Simulation summary

formula & system & method & remark & atom-projected weight of Sn at the conduction band edge EC [%] & CB edge exchange splitting (minority spin minus majority spin) [eV] \\
\hline
AlAs (F-43m) with Sn on 6.25% of the Al sites (1.4×10²¹ cm⁻³) & periodic array of neutral dopants, at the undoped r2SCAN lattice, no spin-orbit coupling & TASK on r2SCAN geometries & not checked against measurements; its carriers are neither clearly free nor bound & 8.6 & 0.068 \\
GaN (space group P63mc) doped with 2.7×10²¹ cm⁻³ Sn (6.25% of the N sublattice) & periodic dopants in the neutral charge state, lattice vectors of the r2SCAN-relaxed undoped host, spin-orbit effects omitted & LAK on r2SCAN geometries & not checked against measurements & 0.8 & 0.021 \\